DFT-r2SCAN gives Ge5O(AsO4)6 (space group R-3) a density ρ of 3.97 g/cm^3, a decomposition energy (negative if stable) of 15 meV per atom and an atomisation energy per atom of 4.45 eV/atom.

DFT-r2SCAN gives delafossite AgAlO2 (space group R-3m) a density ρ of 6.30 g/cm^3, a decomposition energy (negative if stable) of -59 meV per atom and an atomisation energy per atom of 5.21 eV/atom.

DFT-r2SCAN predicts that Co12Ni9Te4 (space group Pmm2) has a density ρ of 8.54 g/cm^3, a decomposition energy (negative if stable) of 46 meV per atom, an atomisation energy per atom of 4.34 eV/atom and a total density of states (TDOS) at EF of 0.54 per eV per atom.

r²SCAN+rVV10 gives GdBi17As6Te17S (space group P1) a density ρ of 7.54 g/cm^3, a decomposition energy (negative if stable) of 107 meV per atom and an atomisation energy per atom of 2.87 eV/atom.

DFT-r2SCAN predicts that ZrTaC2 (space group R-3m) has a density ρ of 10.26 g/cm^3, a decomposition energy (negative if stable) of -19 meV per atom, an atomisation energy per atom of 8.09 eV/atom and a total density of states (TDOS) at EF of 0.27 per eV per atom.

DFT-r2SCAN gives Fe3Co8Ni12B6 (space group Fm-3m) a density ρ of 8.39 g/cm^3, a decomposition energy (negative if stable) of 52 meV per atom, an atomisation energy per atom of 5.17 eV/atom and a total density of states (TDOS) at EF of 0.75 per eV per atom.

DFT-r2SCAN gives Fe16Co32Si15 (space group Im-3m) a density ρ of 7.65 g/cm^3, a decomposition energy (negative if stable) of 23 meV per atom, an atomisation energy per atom of 5.08 eV/atom and a total density of states (TDOS) at EF of 0.15 per eV per atom.

r²SCANh gives Ba6SrPdSn8O24 (space group Amm2) a density ρ of 7.01 g/cm^3.

r²SCAN+rVV10 gives Cs3TaTe4 (space group Pnma) a density ρ of 4.94 g/cm^3, a decomposition energy (negative if stable) of -95 meV per atom and an atomisation energy per atom of 3.63 eV/atom.

DFT-r2SCAN predicts that TiAuAl2 (space group P4/mmm) has a density ρ of 7.89 g/cm^3, a decomposition energy (negative if stable) of -22 meV per atom, an atomisation energy per atom of 4.36 eV/atom and a total density of states (TDOS) at EF of 0.44 per eV per atom.

DFT-r2SCAN predicts that La4Cu2Te3 (space group C2/m) has a density ρ of 6.62 g/cm^3, a decomposition energy (negative if stable) of 16 meV per atom, an atomisation energy per atom of 4.64 eV/atom and a total density of states (TDOS) at EF of 0.70 per eV per atom.

DFT-r2SCAN gives Cu2NiGe (space group P4/mmm) a density ρ of 9.06 g/cm^3, an atomisation energy per atom of 4.13 eV/atom and a total density of states (TDOS) at EF of 0.445 per eV per atom.

DFT-r2SCAN gives Al47PbSi16 (space group I4/mmm) a density ρ of 3.19 g/cm^3, a decomposition energy (negative if stable) of 186 meV per atom, an atomisation energy per atom of 3.66 eV/atom and a total density of states (TDOS) at EF of 0.37 per eV per atom.

As measured, NbGe2 (CrSi2 type, P6222) has a density of 8.2 g/cm³ (x-ray density). DFT-r2SCAN gives niobium digermanide (space group Pnma) a density ρ of 7.75 g/cm^3, an atomisation energy per atom of 4.98 eV/atom and a total density of states (TDOS) at EF of 0.506 per eV per atom.

DFT-r2SCAN predicts that Sc9Al (space group Amm2) has a density ρ of 3.00 g/cm^3, a decomposition energy (negative if stable) of 61 meV per atom, an atomisation energy per atom of 4.04 eV/atom and a total density of states (TDOS) at EF of 0.94 per eV per atom.

DFT-r2SCAN gives Hf2NbC2 (space group C2/c) a density ρ of 10.94 g/cm^3, a decomposition energy (negative if stable) of 79 meV per atom, an atomisation energy per atom of 7.68 eV/atom and a total density of states (TDOS) at EF of 0.36 per eV per atom.